Computed values

ordered Sn0.125Si0.375Ge0.5 in P3m1, no. 156 / LDA / heat of formation: 0.07 eV per atom